Simulation summary

We ran r²SCAN+rVV10//rev-vdW-DF2 on Zn(C2H5)F(a) → Zn(C2H5)(a) + F(a) on the W(110) facet (remark: the same calculation in rev-vdW-DF2 missed its lab check; an adsorbate has partly split; no saddle, as the path falls straight to the products; the top lies below the separated reactants or products) and found that its energy of the proposed path's top above the adsorbed reactant is -0.02 eV. We ran rev-vdW-DF2 on the decomposition SiH2* → SiH* + H* over Si-terminated IrSi(011), indexed with b < a < c (remark: this method missed its lab check; no saddle, as the path falls straight to the products) and found that its energy of the proposed path's top above the adsorbed reactant is 0.44 eV. When Al–acac cleavage in Al(CH3CH(CH2)CH3)2(acac)* yielding Al(CH3CH(CH2)CH3)2* + acac* on the Al/Ir-terminated IrAl(110) slab (acac: acetylacetonate) is calculated with rev-vdW-DF2 (remark: this method missed its lab check; an earlier saddle may be higher; no saddle, and the path may rise further), the energy of the proposed path's top above the adsorbed reactant is 0.42 eV and the energy of the proposed path's top relative to the gas-phase reactant is -1.52 eV. We ran RPBE//rev-vdW-DF2 on SiF2N(CH3)2* → SiFN(CH3)2* + F* on Ni/Si-terminated NiSi(111) (remark: no saddle, as the path falls straight to the products) and found that its energy of the proposed path's top above the adsorbed reactant is 0.54 eV. We ran optB88-vdW//rev-vdW-DF2 on the reaction Co(CH3N(CH3)CH2CHN(CH3)CH3)Cl2* → CoCl2* + CH3N(CH3)CH2CHN(CH3)CH3* on Si-terminated CoSi2(111) (remark: the same calculation in rev-vdW-DF2 missed its lab check; a bond is so stretched that an adsorbate may be little more than its pieces; the barrier may be far too high, as the path may not begin at the reactant's lowest pose; no saddle was found on the path) and found that its energy of the proposed path's top above the adsorbed reactant is 0.64 eV. We ran r²SCAN+rVV10//rev-vdW-DF2 on the reaction SiI2* → SiI* + I* on Si-terminated Mo3Si(110) (remark: the same calculation in rev-vdW-DF2 missed its lab check; no saddle, and the path may rise further) and found that its energy of the proposed path's top above the adsorbed reactant is 0.03 eV and its energy of the proposed path's top relative to the gas-phase reactant is -3.04 eV. When the dissociation of adsorbed Al(C2H5)2Br into adsorbed Al(C2H5)Br and C2H5 on the Al-terminated Al3Ta(110) surface is calculated with rev-vdW-DF2 (remark: this method missed its lab check; no saddle was found on the path; the top lies below the separated reactants or products), the energy of the proposed path's top above the adsorbed reactant is 0.04 eV and the energy of the proposed path's top relative to the gas-phase reactant is -1.70 eV. When MoO2Cl2* → MoO2Cl* + Cl* on Mo(110) precovered with 6.2 O/nm² (slab area 1.12 × 10⁻¹⁴ cm² per cell) is calculated with rev-vdW-DF2 (remark: this method missed its lab check on clean surfaces' barriers; the layer rearranges into a higher form than its reference, and a lower one may exist; an adsorbed state may be short-lived; it may split as it lands; no saddle, and the path may rise further), the energy of the proposed path's top above the adsorbed reactant is 0.02 eV. We ran optB88-vdW//rev-vdW-DF2 on BH2Cl(a) → BHCl(a) + H(a) on the Rh(111) facet (remark: the same calculation in rev-vdW-DF2 missed its lab check; no saddle was found on the path; further bonds break past the saddle; the top lies below the separated reactants or products) and found that its energy of the proposed path's top above the adsorbed reactant is 0.01 eV and its energy of the proposed path's top relative to the gas-phase reactant is -2.07 eV. We ran r²SCAN+rVV10//rev-vdW-DF2 on SiF2I* → SiFI* + F* on Co/Si-terminated CoSi(100) (remark: the same calculation in rev-vdW-DF2 missed its lab check; no saddle was found on the path; the slab's lower magnetic state isn't used) and found that its energy of the proposed path's top above the adsorbed reactant is 0.61 eV. We ran r²SCAN+rVV10//rev-vdW-DF2 on the reaction SiHCl2* → SiHCl* + Cl* on Si-terminated PtSi(011) (axes b < a < c) (remark: the same calculation in rev-vdW-DF2 missed its lab check; no saddle was found on the path) and found that its energy of the proposed path's top above the adsorbed reactant is 0.37 eV. We ran r²SCAN+rVV10//rev-vdW-DF2 on the reaction MoOCl3* → MoCl3* + O* on Mo/Si-terminated tetragonal MoSi2(110) (remark: the same calculation in rev-vdW-DF2 missed its lab check; no saddle, as the path falls straight to the products) and found that its energy of the proposed path's top above the adsorbed reactant is 0.37 eV and its energy of the proposed path's top relative to the gas-phase reactant is -4.31 eV. When on Ru(10-11), the step Ru(cyclo-C(CHCH3)CHCHCHCHCH)(CH2CHCHCH2)(a) → Ru(CH2CHCHCH2)(a) + cyclo-C(CHCH3)CHCHCHCHCH(a) is calculated with r²SCAN+rVV10//rev-vdW-DF2 (remark: the same calculation in rev-vdW-DF2 missed its lab check; a bond is so stretched that an adsorbate may be little more than its pieces; no saddle, and the path may rise further), the energy of the proposed path's top above the adsorbed reactant is 0.11 eV. We ran r²SCAN+rVV10//rev-vdW-DF2 on Al(CH3)2Cl* → Al(CH3)2* + Cl* on Al/Co-terminated CoAl(110) (remark: the same calculation in rev-vdW-DF2 missed its lab check; it probably has a faster way to split; no saddle was found on the path; the slab's lower magnetic state isn't used) and found that its energy of the proposed path's top above the adsorbed reactant is 0.00 eV and its energy of the proposed path's top relative to the gas-phase reactant is -1.72 eV. When the reaction Ti(N(CH3)2)(Cp)* → Ti(N(CH3)2)* + (Cp)* on Si-terminated C54-TiSi2(111) is calculated with rev-vdW-DF2 (remark: this method missed its lab check; no saddle, and the path may rise further), the energy of the proposed path's top above the adsorbed reactant is 1.77 eV. We ran r²SCAN+rVV10//rev-vdW-DF2 on bromine transfer from adsorbed SiBr3I to the Si-terminated TiSi(210) surface (b < c < a setting) to form adsorbed SiBr2I (remark: the same calculation in rev-vdW-DF2 missed its lab check; it probably has a faster way to split; no saddle, as the path falls straight to the products) and found that its energy of the proposed path's top above the adsorbed reactant is 0.10 eV and its energy of the proposed path's top relative to the gas-phase reactant is -0.84 eV.